Formula	Space group	System	Method	Remark	Result
Hf2Si	-	slab cut parallel to the (100) plane, ~10 Å thick	WC	-	mean density of states in a window of roughly ±0.2 eV centred on E_F 0.708 states/eV per atom
AuPtCa4	No. 123	-	vdW-DF-C09	-	mean density of states in a window of roughly ±0.2 eV centred on E_F 0.436 states/eV per atom; Hill shear modulus 12.96 GPa; E_VRH 35.52 GPa; single-crystal elastic constant C11 62.45 GPa; single-crystal elastic constant C12 48.80 GPa; single-crystal elastic constant C13 25.59 GPa
Heusler SnMnNi2	-	(110) slab, 6.3 Å thin film	DFT (PBEsol)	-	mean density of states in a window of roughly ±0.2 eV centred on E_F 0.587 states/eV per atom; spin polarization near E_F -18.10 %; maximum local spin moment 3.773 Bohr magnetons
AuV4SiC2	No. 187	(11-20) slab, 5.8 Å thin film	DFT (PBEsol)	-	mean density of states in a window of roughly ±0.2 eV centred on E_F 0.973 states/eV per atom
Ag5Pd2	No. 15	(001) slab, 3.7 Å thin film	hybrid DFT (HSE06)	-	mean density of states in a window of roughly ±0.2 eV centred on E_F 0.336 states/eV per atom
Sc2Se	No. 62	(100) slab, 7.2 Å thin film	vdW-DF3-opt1	-	mean density of states in a window of roughly ±0.2 eV centred on E_F 1.171 states/eV per atom
Cu4Ni	No. 139	(101) slab, 5.0 Å thin film	r2SCAN+rVV10	-	mean density of states in a window of roughly ±0.2 eV centred on E_F 0.678 states/eV per atom
Zn2PdBa	No. 160	(11-20) slab, 6.6 Å thin film	hybrid DFT (HSE06)	-	mean density of states in a window of roughly ±0.2 eV centred on E_F 0.483 states/eV per atom
CuNb2	-	slab cut parallel to the (001) plane, ~9 Å thick	DFT-LDA	-	mean density of states in a window of roughly ±0.2 eV centred on E_F 1.083 states/eV per atom
ThAsS	No. 129	(101) slab, 10.7 Å thin film	SG4	doubtful	mean density of states in a window of roughly ±0.2 eV centred on E_F 0.283 states/eV per atom
ordered PdIn0.75Al0.25	No. 123	(110) slab, 11.1 Å thin film	DFT (PBEsol)	-	mean density of states in a window of roughly ±0.2 eV centred on E_F 0.390 states/eV per atom
InRh5Ta4	No. 123	(110) slab, 4.1 Å thin film	DFT (r2SCAN)	-	mean density of states in a window of roughly ±0.2 eV centred on E_F 0.749 states/eV per atom
TiNb3C3	R3m	(11-20) surface, 7.7 Å film	DFT (r2SCAN)	-	mean density of states in a window of roughly ±0.2 eV centred on E_F 0.615 states/eV per atom
La2NiGaSi2	Imm2	(100) surface, 8.3 Å film	vdW-DF3-opt1	-	mean density of states in a window of roughly ±0.2 eV centred on E_F 0.684 states/eV per atom
Sr2PdCuAs4	Amm2	(110) surface, 7.9 Å film	hybrid DFT (HSE06)	-	mean density of states in a window of roughly ±0.2 eV centred on E_F 0.342 states/eV per atom
Cu2ScMg	No. 225	(110) slab, 4.5 Å thin film	hybrid DFT (HSE06)	-	mean density of states in a window of roughly ±0.2 eV centred on E_F 0.789 states/eV per atom